1. TaCd<sub>2</sub>N<sub>3</sub> (C2/m, monoclinic), +1.6% [100] uniaxial strain: GGA-PBEsol (remark: doubtful) electron band mass 0.68 mₑ
2. Cu2N2C2SO (Pm): HSE06+D3(BJ) electron band mass 0.96 mₑ
3. tetragonal CHN: PBEsol+D3(BJ) electron band mass 1.26 mₑ
4. C<sub>14</sub>H<sub>24</sub>Pb<sub>2</sub> (C2/m, monoclinic): rVV10 electron band mass 1.00 mₑ
5. C<sub>28</sub>H<sub>10</sub>F<sub>8</sub>Se<sub>4</sub> (P2<sub>1</sub>/c, monoclinic), lattice fixed to that of C<sub>28</sub>H<sub>10</sub>F<sub>8</sub>S<sub>4</sub>: HSE06+D3 (remark: doubtful) electron band mass 3.11 mₑ
6. SiH<sub>3</sub>BrClF (Pnma, orthorhombic): r2SCAN+rVV10 electron band mass 3.36 mₑ
7. NbI<sub>5</sub> (P-1, triclinic): HSE06+D3(BJ) electron band mass 1.49 mₑ
8. GaCdSbSe (R3m, rhombohedral): rSCAN electron band mass 0.05 mₑ
9. rhombohedral AlLaO<sub>3</sub>: vdW-DF2 electron band mass 0.97 mₑ
10. MnTiF6 (P-1), -1% biaxial strain in the (010) plane: BLYP (remark: doubtful) electron band mass 3.02 mₑ
11. ordered Mg<sub>0.25</sub>Cd<sub>0.75</sub>Te (R3m, rhombohedral): r2SCAN meta-GGA electron band mass 0.12 mₑ
12. epsilon-TeI<sub>4</sub>, +0.75% [001] uniaxial strain: DFT-LDA electron band mass 1.18 mₑ